DFT results

The band of the antisymmetric deformation of CH3 bonded to N (the lower in wavenumber of 2 such; 2 modes per cell) at the reacting site after the step Hf(NMe2)4 → Hf(NMe2)3* + NMe2* on bare ruthenium (0001) substrate (lateral cell size 1.0 nm²) was studied in r2SCAN+rVV10 (remark: such values missed their lab check in r2SCAN+rVV10; the product may have lower forms), where its intensity-weighted ⟨ν̃_harm⟩ equals 1390 cm-1 and its harmonic frequency with H replaced by D equals 999 cm-1.
A gain peak (mostly the symmetric N-H stretch of NH2 bonded to Hf and Si) in the infrared difference spectrum (after less before, reacting groups only, field normal to the surface, 20 cm-1 line width) of the step N-H* + HfCl4 → N-HfCl3* + HCl on (2×1)-reconstructed Si(100) surface with each dimer capped by one NH₂ and one H and all NH₂ on the same side of the row (lateral cell size 1.2 nm²) was studied in r2SCAN+rVV10 (remark: the product may have lower forms), where its harmonic frequency equals 3404 cm-1.
The band of the twist of NH2 bonded to Hf and Si (mixed with the wag of NH2 bonded to Hf and Si; the higher in wavenumber of 2 such; one mode per cell) at the reacting site after the step N-HfCl3* + NH3 → N-HfCl2(NH2)* + HCl (earlier: HfCl4 binds at N-H and loses Cl as HCl) on β-Si3N4(0001) with 6.0 NH2 and 6.0 NH per nm² (1.5 nm² cell) was studied in PBEsol (remark: such values missed their lab check in r2SCAN+rVV10; the product may have lower forms), where its harmonic frequency equals 1080 cm-1.
The band of the scissor of CH2 bonded to C and Si (one mode per cell) at the reacting site after the step O-H* + Si(nPr)Cl3 → O-Si(nPr)Cl2* + HCl on α-cristobalite SiO₂(101) surface with 4.9 single silanol groups per nm² (lateral cell size 1.6 nm²) was studied in PBEsol (remark: such values missed their lab check in r2SCAN+rVV10; the product may have lower forms), where its harmonic frequency equals 1361 cm-1.